Simulation summary

* face-centered cubic Pt, -2.4% strain applied along the [001] axis: DFT (LDA) average DOS within approximately ±0.2 eV of the Fermi level 1.827 states/eV per atom, mean Fermi speed 4.196 10⁵ m/s
* Sr$_{2}$RhCdN (space group P4/mmm, No. 123), -2% strain applied along the [001] axis: DFT-PBEsol average DOS within approximately ±0.2 eV of the Fermi level 0.398 states/eV per atom, strain energy per atom 7.269 meV atom⁻¹, uniaxial tensile stress (negative in compression) -5.149 GPa
* W$_{5}$Ta$_{4}$Co (space group P4/mmm, No. 123): DFT-PBEsol average DOS within approximately ±0.2 eV of the Fermi level 0.695 states/eV per atom, spin polarization near the Fermi level -5.48 %, largest local magnetic moment (spin contribution) 1.082 μ_B
* Ca4CdSn2 (space group R-3m), on the lattice of Ca4ZnSn2: DFT-r2SCAN average DOS within approximately ±0.2 eV of the Fermi level 0.174 states/eV per atom
* TaNbWS6 (space group Cm): r2SCAN+D3(BJ) (remark: doubtful) average DOS within approximately ±0.2 eV of the Fermi level 0.295 states/eV per atom
* Ti5In4Ga (space group P4/mmm): r2SCAN-L average DOS within approximately ±0.2 eV of the Fermi level 0.791 states/eV per atom
* Ru$_{3}$NiAl$_{4}$ (space group Cmmm, No. 65): DFT-HSE06 average DOS within approximately ±0.2 eV of the Fermi level 0.274 states/eV per atom
* D019 Fe$_{3}$Ga (space group P6$_{3}$/mmc, No. 194), up-up-down spin configuration: WC average DOS within approximately ±0.2 eV of the Fermi level 1.341 states/eV per atom, spin polarization near the Fermi level 7.90 %, largest local magnetic moment (spin contribution) 2.121 μ_B, total energy with respect to the ferromagnetically initialised state 214.0 meV per Fe atom; vs observed: Fe3Ga (Fm-3m): ordered moment = 2.18 μB (for Fe, 298 K, site D)
* PtIrNi (space group P3m1, No. 156), constrained to the PtCoNi lattice: DFT-HSE06 average DOS within approximately ±0.2 eV of the Fermi level 0.899 states/eV per atom
* Zr3O (space group R-3c): DFT-r2SCAN average DOS within approximately ±0.2 eV of the Fermi level 0.375 states/eV per atom
* SrAuAs (space group P-6m2), +2.4% biaxial strain in the (0001) plane: DFT-HSE06 average DOS within approximately ±0.2 eV of the Fermi level 0.030 states/eV per atom
* DyOF (space group R-3m): DFT-PBEsol average DOS within approximately ±0.2 eV of the Fermi level 2.409 states/eV per atom, spin polarization near the Fermi level -100 %, largest local magnetic moment (spin contribution) 4.841 μ_B
* TiTe$_{3}$ (space group P2$_{1}$/m, No. 11), +3% strain applied along the [100] axis: r2SCAN+D3(BJ) average DOS within approximately ±0.2 eV of the Fermi level 0.327 states/eV per atom, uniaxial tensile stress (negative in compression) 1.819 GPa
* TaCoAl5 (space group P4/mmm): DFT-r2SCAN average DOS within approximately ±0.2 eV of the Fermi level 0.442 states/eV per atom
* MgNi$_{4}$Ga$_{3}$ (space group R$\bar{3}$m, No. 166), pressure: 2 GPa: SCAN+rVV10 average DOS within approximately ±0.2 eV of the Fermi level 0.433 states/eV per atom
* InMn$_{2}$Rh$_{3}$ (space group P4/mmm, No. 123), -1.6% strain applied along the [001] axis: LAK average DOS within approximately ±0.2 eV of the Fermi level 0.623 states/eV per atom, spin polarization near the Fermi level 39.95 %, largest local magnetic moment (spin contribution) 3.998 μ_B, strain energy per atom 2.341 meV atom⁻¹, uniaxial tensile stress (negative in compression) -2.784 GPa
* MgBiF6 (space group C2/m): rev-vdW-DF2 average DOS within approximately ±0.2 eV of the Fermi level 0.540 states/eV per atom
* CrPt$_{7}$ (space group I4/mmm, No. 139): WC average DOS within approximately ±0.2 eV of the Fermi level 1.420 states/eV per atom, spin polarization near the Fermi level 36.29 %, largest local magnetic moment (spin contribution) 2.614 μ_B
* WAl8 (space group I4/mmm): rev-vdW-DF2 average DOS within approximately ±0.2 eV of the Fermi level 0.495 states/eV per atom
* Heusler FeCo$_{2}$Ga, +0.8% (001) biaxial strain: DFT-PBEsol average DOS within approximately ±0.2 eV of the Fermi level 0.294 states/eV per atom, mean Fermi speed 5.806 10⁵ m/s, spin polarization near the Fermi level 48.07 %, largest local magnetic moment (spin contribution) 2.726 μ_B, strain energy per atom 0.925 meV atom⁻¹, mean in-plane stress σ$_{∥}$ (positive = tensile) 1.877 GPa
* SrLuFe$_{2}$O$_{5}$ (space group P4/mmm, No. 123): N12 average DOS within approximately ±0.2 eV of the Fermi level 0.572 states/eV per atom, spin polarization near the Fermi level -48.12 %, largest local magnetic moment (spin contribution) 2.533 μ_B
* RbCo3O6 (space group C2/m), +1% biaxial strain in the (010) plane: DFT-PBEsol average DOS within approximately ±0.2 eV of the Fermi level 0.672 states/eV per atom, spin polarization near the Fermi level -89.40 %, largest local magnetic moment (spin contribution) 0.544 μ_B, strain energy per atom 1.000 meV atom⁻¹, mean in-plane stress σ$_{∥}$ (positive = tensile) 1.488 GPa
* Fe$_{5}$Ga$_{2}$Si (space group I4/mmm, No. 139), +1.5% (001) biaxial strain: TM average DOS within approximately ±0.2 eV of the Fermi level 0.610 states/eV per atom, spin polarization near the Fermi level 64.61 %, largest local magnetic moment (spin contribution) 2.115 μ_B
* anti-CdI2-type Ti2O (space group P-3m1): r2SCAN+rVV10 average DOS within approximately ±0.2 eV of the Fermi level 0.319 states/eV per atom, mean Fermi speed 4.274 10⁵ m/s
* MgInMnCl$_{6}$ (space group P312, No. 149): DFT-HSE06 average DOS within approximately ±0.2 eV of the Fermi level 0.032 states/eV per atom, spin polarization near the Fermi level -72.28 %, largest local magnetic moment (spin contribution) 4.533 μ_B
* 1T-TiTe$_{2}$, -2% (11$\bar{2}$0) biaxial strain: rVV10 average DOS within approximately ±0.2 eV of the Fermi level 0.517 states/eV per atom, mean Fermi speed 3.823 10⁵ m/s, strain energy per atom 5.646 meV atom⁻¹, mean in-plane stress σ$_{∥}$ (positive = tensile) -1.579 GPa
* Nb$_{4}$W$_{2}$RhCu (space group R$\bar{3}$m, No. 166): DFT-HSE06 average DOS within approximately ±0.2 eV of the Fermi level 0.541 states/eV per atom
* ErAuAg (space group I4mm, No. 107): PBEsol+SOC average DOS within approximately ±0.2 eV of the Fermi level 2.327 states/eV per atom, largest local magnetic moment (spin contribution) 2.393 μ_B, maximum absolute site-resolved orbital moment m$_{orb}$ 3.333 μ_B
* NpTe$_{2}$ (space group P4/nmm, No. 129): DFT-PBEsol average DOS within approximately ±0.2 eV of the Fermi level 2.557 states/eV per atom, spin polarization near the Fermi level 92.98 %, largest local magnetic moment (spin contribution) 3.893 μ_B
* TiNb$_{2}$Cd (space group P4$_{2}$/mmc, No. 131): DFT-PBEsol average DOS within approximately ±0.2 eV of the Fermi level 1.375 states/eV per atom
* Zr$_{2}$InN (space group P6$_{3}$/mmc, No. 194), strained +6.75% in shear between [0001] and [1$\bar{1}$00]: MS-B86bl average DOS within approximately ±0.2 eV of the Fermi level 0.407 states/eV per atom
* Y$_{2}$Pt$_{5}$P$_{2}$ (space group P4/mmm, No. 123), constrained to the Y$_{2}$Rh$_{5}$P$_{2}$ lattice: DFT (LDA) average DOS within approximately ±0.2 eV of the Fermi level 0.332 states/eV per atom